Relaxed structures from a DFT study of the ligand transfer F* + Zn(C2H5)2 → C2H5* + ZnF(C2H5), which hands C2H5 to a top Zn atom (originally bonded to 4 F and 1 O) on fluorinated wurtzite ZnO(10-10), with 11.9 F per nm²

They can include metastable forms and reference structures, such as a clean host or a free molecule. Learned potentials proposed many of the starting structures, and made any amorphous part.

A slab (C4F32H10O48Zn65), relaxed in r2SCAN+rVV10 with the first 72 atoms held:
159
Lattice="12.232 0 0 -5.4269 10.9622 0 0 0 30" pbc="T T F"
F 7.604 2.604 6
F 3.189 5.344 6
F -1.225 8.085 6
F 6.592 10.825 6
F 5.708 0.108 6.566
F 1.293 2.848 6.566
F 9.11 5.589 6.566
F 4.696 8.329 6.566
Zn 0.763 1.065 7.164
Zn 8.58 3.806 7.164
Zn 4.166 6.546 7.164
Zn -0.249 9.287 7.164
Zn 6.806 1.475 7.353
Zn 2.391 4.216 7.353
Zn -2.023 6.957 7.353
Zn 5.794 9.697 7.353
O 2.419 0.333 7.753
O 10.237 3.073 7.753
O 5.822 5.814 7.753
O 1.407 8.554 7.753
F 8.484 0.379 7.923
F 4.069 3.119 7.923
F -0.345 5.86 7.923
F 7.472 8.6 7.923
O 11.643 0.29 8.563
Zn 10.093 1.431 8.645
O 7.228 3.031 8.563
Zn 5.678 4.171 8.645
O 2.813 5.771 8.563
Zn 1.264 6.912 8.645
O -1.601 8.512 8.563
Zn -3.151 9.652 8.645
Zn 3.641 1.34 8.679
Zn -0.774 4.081 8.679
Zn 7.043 6.822 8.679
Zn 2.629 9.562 8.679
F 5.519 0.695 8.988
F 1.105 3.436 8.988
F 8.922 6.176 8.988
F 4.507 8.917 8.988
Zn 12.2 0.006 10.413
Zn 7.785 2.747 10.413
Zn 3.371 5.487 10.413
Zn -1.044 8.228 10.413
O 9.46 1.704 10.505
O 5.045 4.444 10.505
O 0.63 7.185 10.505
O -3.784 9.925 10.505
O 3.331 1.725 10.573
O -1.083 4.466 10.573
O 6.734 7.206 10.573
O 2.319 9.947 10.573
Zn 6.114 0.017 10.766
Zn 1.699 2.757 10.766
Zn -2.716 5.498 10.766
Zn 5.102 8.238 10.766
Zn 9.171 0.023 11.44
Zn 10.832 2.724 11.447
Zn 4.756 2.763 11.44
Zn 0.342 5.504 11.44
Zn 6.417 5.465 11.447
Zn -4.073 8.244 11.44
Zn 2.002 8.205 11.447
Zn -2.412 10.946 11.447
O 0.27 1.677 11.48
O 6.446 1.766 11.519
O 8.087 4.417 11.48
O 2.031 4.507 11.519
O -2.384 7.247 11.519
O 3.673 7.158 11.48
O -0.742 9.898 11.48
O 5.433 9.988 11.519
O 2.475 0.291 13.34
O 8.649 0.39 13.314
Zn 0.794 1.331 13.343
O 4.259 3.149 13.304
O 5.911 5.782 13.346
O -0.187 5.884 13.304
Zn 4.235 6.823 13.341
O 1.458 8.538 13.306
O 7.655 8.566 13.326
Zn -0.238 9.529 13.336
Zn 6.98 1.433 13.388
O 10.308 3.033 13.351
Zn 8.613 4.058 13.367
Zn 2.59 4.176 13.365
Zn -1.886 6.871 13.394
Zn 5.989 9.618 13.372
Zn 3.909 1.393 14.02
Zn -0.505 4.133 14.045
Zn 2.892 9.604 14.043
Zn 7.372 6.809 14.104
O 5.529 0.329 14.155
O 1.138 3.103 14.161
O 4.536 8.577 14.209
O 11.695 0.324 14.332
O 8.999 5.756 14.334
O 2.821 5.867 14.284
O -1.59 8.546 14.342
Zn 10.003 1.344 14.42
O 7.272 3.081 14.379
Zn 5.595 4.114 14.429
Zn 1.145 6.892 14.367
Zn -3.265 9.594 14.42
F 3.322 2.067 15.798
F 2.115 9.999 15.843
F -0.912 4.868 15.897
F 6.688 7.449 15.861
Zn 1.472 2.765 16.04
Zn 0.299 10.917 16.046
Zn 3.393 5.67 16.146
Zn 4.857 8.274 16.117
Zn 0.07 0.057 16.203
O 9.455 1.625 16.245
O 4.923 4.504 16.221
O 0.674 7.303 16.229
Zn -1.014 8.283 16.206
Zn 7.839 2.726 16.285
Zn 9.357 5.312 16.261
O -3.803 9.863 16.278
F 6.007 1.815 16.566
F 1.841 4.549 16.812
F -2.582 7.182 16.908
F 5.304 9.99 16.888
O 0.355 1.722 17.044
O 7.858 4.509 17.079
O 3.598 7.295 17.065
O -0.808 9.918 17.117
Zn 2.002 8.323 17.275
Zn 4.549 2.908 17.437
Zn 0.208 5.738 17.435
Zn 6.172 5.382 17.515
Zn 8.001 8.331 17.487
Zn 10.896 2.325 17.562
Zn -2.471 10.691 17.671
Zn 8.958 0.387 17.779
F -1.976 4.04 18.061
F 3.476 1.519 18.246
F 7.896 2.045 18.333
F 6.85 7.026 18.304
F 2.502 9.863 18.334
F 5.387 4.053 18.756
F -3.38 9.431 18.838
F 10.387 1.007 18.893
Zn 8.313 3.954 18.978
H 0.443 8.332 19.036
C 0.065 6.192 19.318
H 1.921 7.358 19.384
H -0.99 6.314 19.573
C 0.848 7.476 19.597
H 0.445 5.362 19.918
H 0.806 7.789 20.645
C 8.302 4.524 20.83
H 8.265 5.616 20.858
H -1.779 4.349 21.158
H 7.367 4.162 21.266
H 9.555 2.899 21.578
C 9.516 3.99 21.588
H 9.499 4.306 22.637

A slab (C4F32H10O48Zn65), relaxed in r2SCAN+rVV10 with the first 72 atoms held:
159
Lattice="12.232 0 0 -5.4269 10.9622 0 0 0 30" pbc="T T F"
F 7.604 2.604 6
F 3.189 5.344 6
F -1.225 8.085 6
F 6.592 10.825 6
F 5.708 0.108 6.566
F 1.293 2.848 6.566
F 9.11 5.589 6.566
F 4.696 8.329 6.566
Zn 0.763 1.065 7.164
Zn 8.58 3.806 7.164
Zn 4.166 6.546 7.164
Zn -0.249 9.287 7.164
Zn 6.806 1.475 7.353
Zn 2.391 4.216 7.353
Zn -2.023 6.957 7.353
Zn 5.794 9.697 7.353
O 2.419 0.333 7.753
O 10.237 3.073 7.753
O 5.822 5.814 7.753
O 1.407 8.554 7.753
F 8.484 0.379 7.923
F 4.069 3.119 7.923
F -0.345 5.86 7.923
F 7.472 8.6 7.923
O 11.643 0.29 8.563
Zn 10.093 1.431 8.645
O 7.228 3.031 8.563
Zn 5.678 4.171 8.645
O 2.813 5.771 8.563
Zn 1.264 6.912 8.645
O -1.601 8.512 8.563
Zn -3.151 9.652 8.645
Zn 3.641 1.34 8.679
Zn -0.774 4.081 8.679
Zn 7.043 6.822 8.679
Zn 2.629 9.562 8.679
F 5.519 0.695 8.988
F 1.105 3.436 8.988
F 8.922 6.176 8.988
F 4.507 8.917 8.988
Zn 12.2 0.006 10.413
Zn 7.785 2.747 10.413
Zn 3.371 5.487 10.413
Zn -1.044 8.228 10.413
O 9.46 1.704 10.505
O 5.045 4.444 10.505
O 0.63 7.185 10.505
O -3.784 9.925 10.505
O 3.331 1.725 10.573
O -1.083 4.466 10.573
O 6.734 7.206 10.573
O 2.319 9.947 10.573
Zn 6.114 0.017 10.766
Zn 1.699 2.757 10.766
Zn -2.716 5.498 10.766
Zn 5.102 8.238 10.766
Zn 9.171 0.023 11.44
Zn 10.832 2.724 11.447
Zn 4.756 2.763 11.44
Zn 0.342 5.504 11.44
Zn 6.417 5.465 11.447
Zn -4.073 8.244 11.44
Zn 2.002 8.205 11.447
Zn -2.412 10.946 11.447
O 0.27 1.677 11.48
O 6.446 1.766 11.519
O 8.087 4.417 11.48
O 2.031 4.507 11.519
O -2.384 7.247 11.519
O 3.673 7.158 11.48
O -0.742 9.898 11.48
O 5.433 9.988 11.519
O 2.468 0.29 13.337
O 8.651 0.394 13.312
Zn 0.788 1.336 13.345
O 4.255 3.153 13.302
O 5.916 5.786 13.346
O -0.19 5.883 13.303
Zn 4.239 6.823 13.34
O 1.456 8.538 13.31
O 7.658 8.56 13.325
Zn -0.241 9.528 13.336
Zn 6.979 1.431 13.386
O 10.315 3.034 13.357
Zn 8.621 4.058 13.369
Zn 2.583 4.178 13.368
Zn -1.891 6.866 13.397
Zn 5.996 9.616 13.369
Zn 3.901 1.396 14.009
Zn 2.899 9.604 14.026
O 5.521 0.332 14.148
Zn -0.51 4.142 14.075
Zn 7.389 6.798 14.105
O 1.134 3.105 14.165
O 4.54 8.579 14.205
O 11.691 0.321 14.333
O 2.815 5.876 14.276
O -1.592 8.544 14.343
Zn 10.002 1.346 14.425
O 7.274 3.078 14.371
Zn 5.6 4.112 14.419
O 9.011 5.746 14.354
Zn 1.134 6.888 14.365
Zn -3.268 9.596 14.419
F 3.317 2.044 15.794
F 2.109 10.028 15.823
F -0.868 4.916 15.917
F 6.71 7.466 15.851
Zn 1.471 2.764 16.046
Zn 0.27 10.934 16.04
Zn 3.414 5.675 16.129
Zn 4.891 8.278 16.109
Zn 0.068 0.055 16.202
O 9.444 1.629 16.249
O 4.931 4.502 16.208
O 0.667 7.319 16.245
Zn -1.039 8.291 16.212
Zn 7.828 2.732 16.279
Zn 9.386 5.29 16.294
O -3.805 9.862 16.279
F 5.993 1.826 16.563
F 1.915 4.521 16.798
F -2.579 7.176 16.934
F 5.291 10 16.895
O 0.343 1.723 17.039
O 3.608 7.308 17.037
O 7.84 4.512 17.073
O -0.819 9.924 17.117
Zn 2.04 8.37 17.172
Zn 4.524 2.918 17.427
Zn 6.162 5.379 17.517
Zn 0.328 5.816 17.493
Zn 8.001 8.329 17.492
Zn 10.892 2.339 17.559
Zn -2.481 10.697 17.68
Zn 8.946 0.386 17.787
F 10.213 4.062 18.008
F 3.452 1.531 18.245
F 7.872 2.036 18.332
F 6.809 7.043 18.289
F 2.479 9.843 18.322
F 5.345 4.066 18.752
F -3.404 9.443 18.842
F 10.366 1.034 18.897
Zn 8.283 3.931 18.98
C 0.462 5.706 19.43
H 1.264 3.668 19.501
H 1.394 6.23 19.677
H -0.462 3.779 19.858
H -0.346 6.287 19.878
C 0.499 4.282 19.982
H 8.183 6.73 20.471
H -2.419 6.082 20.606
C 8.247 4.574 20.807
C 8.794 5.989 20.988
H 0.719 4.287 21.054
H 7.215 4.501 21.155
H 8.83 3.852 21.387
H 8.822 6.274 22.045

A slab (C2F31H5O48Zn64), relaxed in r2SCAN+rVV10 with the first 72 atoms held:
150
Lattice="12.232 0 0 -5.4269 10.9622 0 0 0 30" pbc="T T F"
F 7.604 2.604 6
F 3.189 5.344 6
F -1.225 8.085 6
F 6.592 10.825 6
F 5.708 0.108 6.566
F 1.293 2.848 6.566
F 9.11 5.589 6.566
F 4.696 8.329 6.566
Zn 0.763 1.065 7.164
Zn 8.58 3.806 7.164
Zn 4.166 6.546 7.164
Zn -0.249 9.287 7.164
Zn 6.806 1.475 7.353
Zn 2.391 4.216 7.353
Zn -2.023 6.957 7.353
Zn 5.794 9.697 7.353
O 2.419 0.333 7.753
O 10.237 3.073 7.753
O 5.822 5.814 7.753
O 1.407 8.554 7.753
F 8.484 0.379 7.923
F 4.069 3.119 7.923
F -0.345 5.86 7.923
F 7.472 8.6 7.923
O 11.643 0.29 8.563
Zn 10.093 1.431 8.645
O 7.228 3.031 8.563
Zn 5.678 4.171 8.645
O 2.813 5.771 8.563
Zn 1.264 6.912 8.645
O -1.601 8.512 8.563
Zn -3.151 9.652 8.645
Zn 3.641 1.34 8.679
Zn -0.774 4.081 8.679
Zn 7.043 6.822 8.679
Zn 2.629 9.562 8.679
F 5.519 0.695 8.988
F 1.105 3.436 8.988
F 8.922 6.176 8.988
F 4.507 8.917 8.988
Zn 12.2 0.006 10.413
Zn 7.785 2.747 10.413
Zn 3.371 5.487 10.413
Zn -1.044 8.228 10.413
O 9.46 1.704 10.505
O 5.045 4.444 10.505
O 0.63 7.185 10.505
O -3.784 9.925 10.505
O 3.331 1.725 10.573
O -1.083 4.466 10.573
O 6.734 7.206 10.573
O 2.319 9.947 10.573
Zn 6.114 0.017 10.766
Zn 1.699 2.757 10.766
Zn -2.716 5.498 10.766
Zn 5.102 8.238 10.766
Zn 9.171 0.023 11.44
Zn 10.832 2.724 11.447
Zn 4.756 2.763 11.44
Zn 0.342 5.504 11.44
Zn 6.417 5.465 11.447
Zn -4.073 8.244 11.44
Zn 2.002 8.205 11.447
Zn -2.412 10.946 11.447
O 0.27 1.677 11.48
O 6.446 1.766 11.519
O 8.087 4.417 11.48
O 2.031 4.507 11.519
O -2.384 7.247 11.519
O 3.673 7.158 11.48
O -0.742 9.898 11.48
O 5.433 9.988 11.519
O 2.466 0.289 13.336
O 8.648 0.372 13.312
Zn 0.785 1.327 13.345
O 4.244 3.14 13.31
O -0.161 5.896 13.29
Zn 4.24 6.808 13.339
O 1.452 8.547 13.313
O 7.659 8.557 13.326
Zn -0.236 9.556 13.346
Zn 6.969 1.391 13.364
O 10.303 3.034 13.356
Zn 8.609 4.087 13.371
Zn 2.58 4.17 13.373
O 5.924 5.788 13.363
Zn -1.859 6.889 13.387
Zn 5.999 9.606 13.373
Zn 3.884 1.398 14.043
Zn -0.499 4.142 14.019
Zn 2.903 9.583 14.035
Zn 7.411 6.782 14.137
O 5.522 0.347 14.217
O 1.134 3.09 14.18
O 4.542 8.565 14.21
O 11.668 0.327 14.339
O 7.229 3.058 14.27
O 9.056 5.77 14.305
O 2.832 5.859 14.301
O -1.585 8.568 14.343
Zn 9.983 1.357 14.403
Zn 5.588 4.124 14.448
Zn 1.159 6.887 14.375
Zn -3.273 9.593 14.421
F 3.236 1.954 15.846
F -0.822 4.942 15.829
F 6.752 7.616 15.833
F 2.204 10.048 15.866
Zn 1.395 2.754 16.078
Zn 4.877 8.202 16.098
Zn 0.357 10.957 16.097
Zn 0.082 0.096 16.2
O 9.298 1.622 16.223
Zn 7.823 2.849 16.155
O 4.865 4.387 16.243
Zn 3.399 5.613 16.171
O 0.686 7.304 16.237
Zn -0.984 8.304 16.191
Zn 9.4 5.329 16.309
O -3.8 9.918 16.284
O 7.699 4.64 16.64
F 1.838 4.511 16.849
F 6.217 1.76 16.874
F -2.563 7.231 16.896
F 5.253 9.997 16.873
O 0.141 1.789 17.029
O 3.616 7.26 17.065
O -0.761 9.923 17.13
Zn 2.001 8.245 17.32
Zn 0.178 5.71 17.434
Zn 9.017 0.133 17.471
Zn 4.53 2.858 17.457
Zn 8 8.318 17.468
Zn 10.692 2.424 17.582
Zn 6.222 5.258 17.61
Zn -2.441 10.66 17.664
F -2.035 4.223 17.86
F 3.485 1.481 18.294
F 6.821 7.007 18.263
F 2.503 9.815 18.335
F 9.876 1.19 18.832
F 5.335 4.017 18.804
F -3.389 9.416 18.825
H 0.5 8.296 19.068
C 0.121 6.153 19.325
H 1.985 7.306 19.369
H -0.923 6.274 19.619
C 0.916 7.429 19.604
H 0.52 5.314 19.9
H 0.904 7.729 20.657
